First-principles data

crystal	symmetry	method	formation energy [eV per atom]
tetragonal BNbO$_4$	I4$_1$/amd	SevenNet-0 (machine-learned potential)	-2.52